DFT results

## ScCs3ICl5 in P21/m
HSE06 results
theoretical band gap E_g: 4.68 eV

## NpLiO4 in P21/c
r²SCAN+rVV10 results
mean atomic volume: 12.8 Å³ per atom

## Ti4MoSiSb2 in I4/mcm
r2SCAN results
remark: the magnetic order is undecided
maximum magnetic moment on an individual atom: 0.11 Bohr magnetons
net magnetization: 0.05 T
magnitude of the spin polarisation of the Fermi-level density of states: 7 %
energy gain of the FM state over the most stable alternative spin configuration: 2 meV per magnetic atom

## Ru2La3Ca in P6/mmm, (11-20) face
r2SCAN results
E_vac − E_F: 2.40 eV

## SrCdZnF6 in Aea2
r2SCAN results
D_calc: 5.13 g/cm3
formation energy with respect to competing phases: 31 meV atom⁻¹
cohesion energy: 4.15 eV per atom

## Pt2Si in Fm-3m
PBE results
D_calc: 14.69 g/cm3
formation energy with respect to competing phases: 14 meV atom⁻¹
cohesion energy: 5.91 eV per atom
density of states at the Fermi energy: 0.71 per eV per atom
lab value: Pt2Si (I4/mmm): density 16.268 g/cm³ (X-ray)

## BaZn in R-3m
optB86b-vdW results
total magnetic moment per atom: 0.00 Bohr magnetons per atom

## lithium-doped SnSe with a dopant concentration of 10^19 cm⁻³, grown at 500 °C and anion share 1
VASP (PBEsol) results
remark: in holes, at the solubility limit
common logarithm of the doping limit per cubic centimetre: 20.45

## Cs2IBr in Pmma
r²SCAN+rVV10 results
D_calc: 4.58 g/cm3
formation energy with respect to competing phases: 11 meV atom⁻¹
cohesion energy: 3.04 eV per atom

## Ti Σ7(21-30) grain boundary with two Ni atoms
Our DFT code (PBE) results
excess energy per unit grain boundary area: -0.286 J/m^2
average segregation energy: -1.03 eV per solute

## InP: InP with 1 Si and 2 H added, and 2 In removed, structure 3bca13
r2SCAN results
energy referenced to the starting point: -0.30 eV

## Ba2MgBi2 in Ibam
r²SCAN+rVV10 results
formation energy: -1.02 eV per atom